Calculated properties

compound & space group & case & method & remark & result \\
\hline
bare Si(100), with buckled dimers (p(2×2)) & - & surface Si atom (bonded to 3 Si, and to Si of the adsorbate; 0.3 Å below the adsorbate-free surface's top heavy atom) beside reacted SiH3(NEt2) (split into SiH3 (on Si) and C4H10N (on Si)), coverage 0.85 per nm² & r²SCAN+rVV10 & other products may be lower & minimum bond distance r_min(Si–Si) 2.36 Å; largest bond length d(Si–Si) 2.42 Å; Si–Si bond length to the adsorbate 2.34 Å \\
gas-phase reaction SiF3(OSiH3) → SiF2(OSiH3) + F & - & - & CCSD(T)//PBE0-D3(BJ) & - & bond dissociation enthalpy (BDE) at 298 K 689.3 kJ/mol \\
amorphous InGaZnO4 (cooled at 3 K/ps) & - & O atom (bonded to 1 In, 1 Ga and 1 Zn; 2.80 Å from the defect) at an O vacancy holding two H (charge 0; as two H on metals; the missing O was bonded to 1 In, 1 Ga and 2 Zn; nearest metals Ga at 1.9 Å, Zn at 2.2 Å, In at 2.4 Å, Zn at 2.5 Å and Ga at 3.5 Å) & HSE06 on r²SCAN geometries & such values missed their lab check; a learned potential made the glass & ¹⁷O quadrupolar coupling constant C_Q 5.23 MHz \\
hydroxylated monoclinic-phase HfO2 (-111), OH site density 2.3 per nm² terminal plus 2.3 per nm² bridging & - & reaction O-HfCl3* + OH → O-HfCl2(OH)* + Cl (ligand's substitution by a radical; following O-H* + HfCl4 → O-HfCl3* + HCl; the grafted Hf is bonded to two O and one OH of the surface), A = 1.31 nm² per surface cell & r²SCAN+rVV10 & - & new Hf-O bond length in the product 2.08 Å \\
clean ruthenium (0001) surface & - & (cyclopentadienyl)tris(dimethylamido)hafnium adsorbed on a full inhibitor layer of butylamine (bound by BuNH2 → C4H10N* + ½ H2; 2.5 per nm²), supercell area 1.57 nm², p_gas = 10 Pa & transition-state theory on rev-vdW-DF2//r²SCAN+rVV10 & not checked against measurements; with estimated vibrations & log10 of the equilibrium fractional coverage by the intact molecule at 250 °C, ignoring reactions -9.1 \\
isolated slab with 6 metal-atom layers built from bulk P21/c ZrO2 in the (100) orientation & - & 1 O removed per 28 Å² of each surface, with 2 Cl added in place of each & HSE06 on r²SCAN+rVV10 geometries & this method missed its lab check; the k-mesh can miss a band edge & ionisation energy from the bulk band edge (mean of both faces) 9.66 eV \\
indium monoarsenide & F-43m & substitutional S on the As site at the (111) intrinsic stacking fault, net charge +1 e & r²SCAN (VASP) & not checked against measurements; uncertain by about 0.005 eV from the potential step across the fault & dopant segregation energy at the site closest to the fault plane, taken from the side of the polar fault with the lower dopant energy, negative values meaning segregation is favored -0.002 eV; minimum segregation energy over sites near the planar fault, for the side of the polar fault on which the defect has the lower energy, negative if bound to the fault -0.009 eV \\
vacancy-compensated antipolar Pbca-ZrO2 (3.12 cation% Al, 3.12 cation% Y, 1.56% of O sites vacant) & - & fully relaxed, single Zr30AlYO63 SQS & r²SCAN+rVV10 & - & Q_Bader(Al), mean 2.59 e; Q_Bader(Zr), mean 2.69 e; Q_Bader(Y), mean 2.25 e; Q_Bader(O), mean -1.36 e \\
beta-Si3N4 & P63/m & interstitial Pt, charge +1, spin 1/2, about Ci symmetry, nucleus: N with 3 Si at 1.74 to 1.75 Å, 2.67 Å from the atom with the most spin, mean of 2 alike & DD-PBE0 on HSE06 geometries & - & a_iso(¹⁴N) -1.54 MHz; ¹⁴N dipolar HFCC A_dip (A∥ = A_iso + 2A_dip) -0.17 MHz; ¹⁴N nuclear quadrupole coupling constant -2.12 MHz; spin density integrated over the atom's Voronoi cell -0.009 electrons \\
B/P co-doped amorphous silica (3 B and 2 P per 14 Si, Si28B6P4O75 supercell) & - & reaction P=O + NH3 → P(NH2)-OH of one molecule with one P=O bond, at one 1.46 Å bond picked for a low product, with the attacked P bonded to 4 O, and the double bond's O to 1 P & PBE0-D3(BJ) on r²SCAN+rVV10 geometries & the glass is a bond-switching model & calculated gamma-point energy gap of the simulation cell before exposure to the molecule 7.78 eV; calculated Γ-point band gap of the supercell in the pre-reaction complex 7.60 eV; calculated zone-centre energy gap of the cell at the reaction's saddle point 7.11 eV; calculated E_g (supercell, Γ, product state) 7.56 eV \\
reaction Al(CH3CH(CH2)CH3)2(EtCp)* → Al(CH3CH(CH2)CH3)2* + (EtCp)* on Al-terminated RuAl(100) & - & - & RPBE//rev-vdW-DF2 & this method puts whole depositions too far uphill & reaction energy at infinite separation of the adsorbed species -0.21 eV \\
perovskite-type NaTaO3 & - & (001) film at -3% biaxial strain, space group Pna21 & HSE06 on r²SCAN+rVV10 geometries & not checked against measurements & calculated band-gap energy 4.41 eV \\
H interstitial in 10:1:1 (In:Ga:Zn) amorphous In-Ga-Zn oxide & - & +1 charge, hydroxyl H on an O linked to In at 2.25, 2.27, 2.28 Å, next O at 1.89 Å from H & r2SCAN & a learned potential made the glass; this method's wavenumbers just missed their lab check & harmonic O–H bond-stretching wavenumber 3392 cm-1; R_O-H 0.983 Å; H Bader charge 0.62 e \\
initially bare Cu(110), after adsorbing 8.4 S per nm² & - & removal of one surface atom as Cu(g), 0.72 nm² cell & RPBE//r²SCAN+rVV10 & not checked against measurements; a rebuilt layer, which a real surface needn't reach; an upper bound & E_rem, lowest value among the sites found, any ligands sourced from the surface 3.10 eV \\
aluminium nitride & P63mc & wurtzite phase, tensile loading along [0001] at a fixed pressure of −2 GPa, remaining stresses relaxed, stress and strain measured from the hydrostatically loaded crystal & RPBE & - & true tensile stress at 14.3% strain 33.1 GPa; true tensile stress at 15% strain 32.9 GPa; true tensile stress at 16.2% strain 32.0 GPa; true tensile stress at 17.5% strain 29.9 GPa \\
Cl on O's site in amorphous In-Zn oxide (In:Zn = 2:1) & - & at an O site originally bonded to In at 2.11 Å, In at 2.14 Å, In at 2.16 Å, Zn at 2.39 Å & HISS & a learned potential made the glass; not checked against measurements; one site in one model & reaction energy E_r for occupying the vacant O site from ½Cl2 (charge state going from 0 to +1, electron chemical potential at the CBM, negative if downhill) -2.40 eV; reaction energy E_r for occupying the vacant O site from ½Cl2 (charge state going from +2 to +1, electron chemical potential at the CBM, negative if downhill) -0.82 eV \\
single Ru adatom on Co(0001) with Ir in a quarter of its top layer & - & - & RPBE & the same calculation in r2SCAN+rVV10 missed its lab check on metal adatoms; the added element's arrangement is assumed & energy change on adsorbing an isolated atom on the surface (negative if bound) -4.112 eV \\
surface reaction SiF2CH3(ad) → CH3(ad) + SiF2(ad) on Si-terminated MoSi2(10-11) (hexagonal phase) & - & - & rev-vdW-DF2 & this method missed its lab check & energy barrier for the surface reaction from the adsorbed initial state 0.47 eV \\
the first intermediate in the aqueous cleavage of the Si-Si bond of Si(SiH3)F2-SiH3 (a cluster model of silicon) by water (helped by ethylenediamine) & - & 3 further explicit waters, etchant at 1 mol/L, associative path; at this point: adduct & B3LYP-D4/C-PCM & - & Si–Si distance to the leaving group 2.362 Å; new Si–O bond length 1.675 Å; angle θ between the newly formed bond and the bond to the leaving group (LG) 120 degrees \\
gas-phase dissociative ionization e⁻ + PCl2(OiPr) → PCl(OiPr)⁺ + Cl + 2 e⁻ & - & - & ωB97M-V//ωB97X-D3(BJ) & not checked against measurements & thermochemical reaction threshold ΔE(0 K) 10.76 eV \\
exit-channel complex of the gas-phase TiF4 + AlH(CH3)2 → TiHF3 + Al(CH3)2F ligand exchange & - & calculated as a singlet & ωB97X-D3(BJ) & - & scissile Ti–F bond distance 2.01 Å; titanium-fluorine bond order from Mayer analysis for the bond that the reaction breaks 0.41; scissile Al–H bond distance 3.79 Å; aluminum-hydrogen bond order from Mayer analysis for the bond that the reaction breaks 0.00; Ti-H bond distance (bond that forms during the reaction) 1.65 Å; Mayer bond order of the Ti–H bond formed in the reaction 0.98 \\
reaction Ni(CH3CH(CH2)NCHCHNCH(CH3)CH3)(iPr-dad)* → Ni(iPr-dad)* + CH3CH(CH2)NCHCHNCH(CH3)CH3* on Ni-terminated δ-Ni2Si(100) (axes b < a < c) & - & iPr-dad: 1,4-diisopropyl-1,4-diazabutadiene & RPBE//rev-vdW-DF2 & the barrier may be too low, as DFT didn't follow the whole path & energy barrier for the surface reaction from the adsorbed initial state 0.10 eV \\
the reaction HCO* → CH* + O* on Mo(321) & - & - & r²SCAN+rVV10//rev-vdW-DF2 & the same calculation in rev-vdW-DF2 missed its lab check & energy barrier for the surface reaction from the adsorbed initial state 0.26 eV \\
regular Al-O bond near the interface of Al2O3 on Al0.25Ga0.75N(0001) & - & 1.6 Å into the amorphous Al2O3 from interface 1, the Ga face, (0001), of Al0.25Ga0.75N against Al2O3, total charge 0, reaction: Al-O + H2 → Al-H + H-O & HSE06 & one path at one site in one model; not checked against measurements & E_TS − E_IS 0.34 eV; reverse barrier 0.05 eV; energy of the final state relative to the initial state 0.29 eV \\
α-cristobalite SiO2(101) with 4.9 single silanols per nm² & - & etch step (*O)GeF3 + HF(g) → *OH + GeF4(g) (HF breaking the last Ge-O back bond; once the site has reacted with 2 HF; Ge in place of the reacting Si atom; the site also has a dative bond to *OH), 1.63 nm² cell & r²SCAN+rVV10 & the reference surface relaxed to a lower form & outward surface dipole change per cell from before to after the step, with any gas-phase product removed 0.31 e Å \\
fivefold-coordinated site on the α-AlF3 (01-12) surface & - & reaction Al* + 3 F* + 3 SiI4(g) → Al vacancy + AlI3(g) + 3 SiFI3(g) at a top Al atom (originally bonded to 5 F), surface area of 1.92 nm² per cell & rev-vdW-DF2//r²SCAN+rVV10 & r2SCAN+rVV10 missed its lab check on which materials etch & energy change of the overall reaction per etched atom 4.27 eV \\
vacancy-compensated Hf-doped AlN in the layered hexagonal phase, kept flat, with 6.25% Hf and 2.08% vacancies per cation site & - & fully relaxed, single Al44Hf3N48 SQS & PBEsol & not checked against measurements & ΔE vs. wurtzite (B4) 142.8 meV per formula unit \\
HF-mediated Si–O bond cleavage of Si(OH)2F-OH in water & - & with 3 extra explicit water molecules and 1 M etchant, via an associative route & ωB97M-V/C-PCM//B3LYP-D4 & this method missed its lab check; in ωB97M-V/SMD it lies below a neighboring minimum, so is no barrier from that side & Gibbs energy ΔG of transition state 2 (transfer of hydrogen) relative to the infinitely separated reactants at 25 °C 25.6 kJ/mol \\
cubic Y2O3 & Ia-3 & interstitial O, charge +1, spin 1/2, about C1 symmetry, nucleus: O with 4 Y at 2.22 to 2.33 Å, 2.94 Å from the atom with the most spin & PBEsol on HSE06 geometries & - & isotropic part of the ¹⁷O hyperfine tensor -3.18 MHz; ¹⁷O axial hyperfine parameter b with A∥ = a + 2b -5.30 MHz; ¹⁷O C_Q -0.98 MHz; spin density integrated over the atom's Voronoi cell 0.033 electrons \\
reaction IrCp(CO)2* + H* → Ir(CO)2* + CpH* on Ir(211) & - & - & harmonic transition-state theory on r²SCAN+rVV10//rev-vdW-DF2 & the same calculation in rev-vdW-DF2 missed its lab check on barriers; the saddle is only one stage's, and another may be higher; DFT didn't follow the whole path & log₁₀(k_−1/s⁻¹), reverse step, per site with θ = 1 for each reacting adsorbate, T = 300 °C -0.9 \\
interstitial B at a Σ5 (210)[001] symmetric tilt grain boundary in C1-structured NiSi2 & - & Γ = 1/1.30 atoms/nm² & r2SCAN & not checked against measurements; the fracture surfaces are metastable; the cut leaves faces that lie above the crystal's plain ones & Rice-Wang ΔW_sep per solute, no solute migration to a better surface site after cleavage (< 0 embrittling) 0.40 eV; W_sep(segregated) − W_sep(clean), as-cleaved solute position 0.05 J m⁻²; ΔE_seg,FS of an interstitial solute from bulk NiSi2, no solute repositioning after cleavage (negative if bound) -3.27 eV \\
Σ15 (5-12)[11-2] symmetric tilt grain boundary in rock-salt TiN & - & - & RPBE & not checked against measurements & grain-boundary energy, γ_GB 2.055 J m⁻² \\